Calculated properties

At the r2SCAN level, Cu3AuLi4 (#25) shows a crystallographic density D_x of 6.161 g/cc, a mean NN distance of 2.560 Å, a lattice parameter a of 2.618 Å, a b of 4.292 Å, a lattice parameter c of 9.964 Å and a ⟨d_NN⟩ (Li site, 7-fold coordination) of 2.649 Å.
According to PET-OMat-S (machine-learned potential), Ni4Pt4Mo (#139) (remark: without LO-TO splitting) has a highest-frequency Γ mode without LO–TO splitting of 205 1/cm.
According to PBEsol, PtLaBa (#129) (remark: doubtful) has a density of electronic states g(E) within roughly 0.2 eV on either side of the Fermi level of 1.008 states/eV per atom.
According to WC, PtCoIr2 (#99) (moments aligned ↑↑↓↓) has a calculated VBM–CBM gap of 0.00 eV.
According to MS-B86bl, manganese dihydride (MnH2) (#139) (remark: not the ground state) has a magnetic moment of 0.00 Bohr magnetons per atom.
At the r2SCAN level, Cu3Ti2 (#129) (+2.4% equibiaxial strain in (001)) shows a magnetic moment of 0.07 Bohr magnetons per atom.
According to MS-PBEl, Nb2Fe3Co (R-3m) has a density of electronic states g(E) within roughly 0.2 eV on either side of the Fermi level of 0.998 states/eV per atom, a spin polarisation of the electronic states near the Fermi level of -2.45 % and a largest local magnetic moment (spin contribution) of 1.810 μ_B.
According to AM05, Cr2La3N6 (#139) (FM) has a density of electronic states g(E) within roughly 0.4 eV on either side of the Fermi level of 0.561 states/eV per atom, a spin polarisation of the electronic states near the Fermi level of 43.73 % and a largest local magnetic moment (spin contribution) of 0.885 μ_B.
According to r2SCAN, WK4O5 (#79) ((110) in-plane biaxial strain of +2%, no out-of-plane cell relaxation) has a m_e* of 0.74 m0.
At the r2SCAN+D4 level, C14H8S2 (#14) (remark: doubtful) shows a m_e* of 2.33 m0.
According to HSE06, Rh2CoFe5 (#139) (-2.25% equibiaxial strain in (001)) has an atomic volume of 12.5 Å³ per atom.
At the PBEsol level, a 2D sheet of indium monotelluride (InTe) (using the InSe cell parameters) shows a lowest ω_opt(Γ) (< 0 if imaginary) of 29.70 1/cm.
According to r2SCAN, MgCo2RhSc4 (#166) (remark: doubtful: a missing or small moment may come from starting with too little spin, or none) has an atomic volume of 16.9 Å³ per atom.
According to r2SCAN+D3(BJ), NbHf2S3Te3 (#156) (-1% equibiaxial strain in (0001)) has a density of electronic states g(E) within roughly 0.2 eV on either side of the Fermi level of 0.473 states/eV per atom, a strain-induced change in total energy of 2.174 meV/atom and an average in-plane stress (tensile positive) of -1.262 GPa.
At the r2SCAN level, CuPt2Cr (#123) shows a heat of formation of -0.36 eV/atom.
According to PBEsol, Bi2PS2 (#12) (remark: doubtful: the gap is so narrow that the bands may be crossed or inverted) has a calculated VBM–CBM gap of 0.06 eV.
At the PBEsol level, Co4Pd3Ni3 (P3m1) (+1% uniaxial strain along [11-20]) shows a lattice parameter a of 2.581 Å, a lattice parameter c of 20.52 Å, a crystallographic density D_x of 10.19 g/cc, a mean NN distance of 2.467 Å, a shortest Co nearest-neighbour distance of 2.401 Å and a largest Co–ligand distance in the first coordination shell of 2.609 Å.
According to OFR2, Ru3V2 (#139) has a density of electronic states g(E) within roughly 0.2 eV on either side of the Fermi level of 0.810 states/eV per atom.
According to PBEsol, AuCuCs2I6 (#139) has a heat of formation of -0.91 eV/atom.
According to PBEsol, Hf2ZrBaO7 (#5) has an atomic volume of 13.1 Å³ per atom.
At the PBEsol level, Sc2KRbSb2O (#107) shows an atomic volume of 26.3 Å³ per atom.
At the MACE-MPA-0 (machine-learned potential) level, MgGaAlO4 (#160) shows an atomic volume of 10.6 Å³ per atom.
At the mTASK level, CdSnS (P3m1) shows a density of electronic states g(E) within roughly 0.2 eV on either side of the Fermi level of 0.279 states/eV per atom and an average band velocity magnitude at E_F of 7.863 10⁵ m/s.
According to HSE06, In2Cu2Hf2Se5S (Pm) (-1.5% uniaxial strain along [100]) has a calculated direct band gap of 0.921 eV.